ordered MoS0.25Se1.75 in P3m1, biaxially strained by +0.8% in the (0001) plane by PBE+D3(BJ) (remark: doubtful) → electron effective mass 0.71 m_e
GaIn2O6Sc in R3, biaxially strained by +1.5% in the (0001) plane by DFT-PBEsol → electron effective mass 0.26 m_e
GeS, 2D form, using the GeSe cell parameters by DFT-PBEsol (remark: doubtful) → electron effective mass 0.26 m_e
O4ScTa in Cmmm by DFT-PBEsol (remark: doubtful) → electron effective mass 0.83 m_e
ordered ZnSn0.5Ge0.5O3 in R3 by PBE+U → electron effective mass 0.19 m_e
LaInV2O8 in I-4m2, on the lattice of LaYV2O8 by DFT-PBE → electron effective mass 1.38 m_e
O2Si in Ima2, biaxially strained by -1% in the (001) plane by DFT-PBEsol → electron effective mass 0.60 m_e [experimental value: O2Si (amorphous): electron mass = 0.5 m_e (film, tunnelling effective mass, thermally grown thin oxide, Fowler-Nordheim tunnelling)]
SeTeW in P-6m2, biaxially strained by +2% in the (0001) plane by vdW-DF-cx → electron effective mass 0.46 m_e
ordered Hf0.25Zr0.75O2 in Amm2, biaxially strained by -0.5% in the (010) plane by DFT-PBEsol → electron effective mass 0.78 m_e
Al2CdSe2Te2 in C2, biaxially strained by +3% in the (001) plane by PW91 → electron effective mass 0.18 m_e
GeHfO4 in Cmmm by DFT-PBE → electron effective mass 0.32 m_e
Al3GaN6Sc2 in Cm, uniaxial strain ε = +1% along [100] by DFT-PBEsol → electron effective mass 0.43 m_e